GaInAs₂, lattice As atom given an initial recoil energy, CuAu-ordered zinc blende structure, bonded to 2 Ga and 2 In, 144-atom cell at 0 K, kicked along [1 -0.15 -0.7], 42° from pointing at a bonded neighbour, on a line that passes 1.1 Å from the As atom 4.2 Å ahead, one trajectory after a recoil of 15.7 eV by PBEsol on r2SCAN geometries (remark: not checked against measurements) → highest potential energy of any trajectory frame, referenced to the ideal crystal 10.93 eV
diantimony tritelluride, lattice Te atom given an initial recoil energy, tetradymite structure, 6-fold coordinated by Sb, 140-atom supercell at 0 K, r2SCAN+rVV10 lattice constants, recoil ~3° from [101̄0] and 36° from a bond direction, impact parameter 1.9 Å with the Sb atom 2.6 Å ahead, single trajectory at 10.9 eV recoil energy by r²SCAN (remark: not checked against measurements) → highest potential energy of any trajectory frame, referenced to the ideal crystal 8.31 eV
disilicon dinitride oxide, lattice N atom given an initial recoil energy, single 20.6 eV recoil event, 200-atom sinoite supercell with a > b > c at 0 K, struck atom 3-fold coordinated by Si, momentum along [0.24 -0.08 -1], at 35° to the direction of a bonded atom, initial line of flight passing 1.0 Å from the Si atom 1.4 Å ahead by RPBE on r2SCAN geometries (remark: not checked against measurements) → highest potential energy of any trajectory frame, referenced to the ideal crystal 15.91 eV
moly disulfide, lattice S atom given an initial recoil energy, 2H, bonded to 3 Mo, 150 atoms at 0 K, r2SCAN+rVV10 lattice, kick [-1 0.24 0.76 0.03], 38° off bond, 0.9 Å impact parameter with the S atom 3.0 Å ahead, one run after a 18.8 eV kick by RPBE on r2SCAN geometries (remark: not checked against measurements) → highest potential energy of any trajectory frame, referenced to the ideal crystal 14.19 eV
carborundum [P6₃mc], lattice C atom given an initial recoil energy, single 51.4 eV recoil event, 4H structure, one of the nonequivalent lattice sites, 4-fold coordinated by Si, 192-atom simulation cell, T = 0 K, initial velocity along [0.45 0.55 -1 0.12] at 26° to a nearest-neighbor direction, aimed 0.8 Å wide of the C atom 3.0 Å ahead by PBEsol on r2SCAN geometries (remark: not checked against measurements) → highest potential energy of any trajectory frame, referenced to the ideal crystal 37.90 eV
tungsten(IV) selenide, lattice Se atom given an initial recoil energy, 2H, PKA with 3 W neighbours, 150 atoms, T = 0 K, r2SCAN+rVV10 lattice, direction [-1 0.04 0.96 0.42], 4° from the closest bond vector, passing 0.2 Å from the W atom 2.5 Å ahead, one run with E_PKA = 35.7 eV by r2SCAN molecular dynamics → potential energy increase ΔU with respect to the ideal lattice after 6.09 fs 3.94 eV, potential energy increase ΔU with respect to the ideal lattice after 8.71 fs 10.24 eV, potential energy increase ΔU with respect to the ideal lattice after 13.78 fs 25.88 eV, potential energy increase ΔU with respect to the ideal lattice after 20.2 fs 12.35 eV, potential energy increase ΔU with respect to the ideal lattice after 27.22 fs 5.02 eV, potential energy increase ΔU with respect to the ideal lattice after 42.18 fs 9.32 eV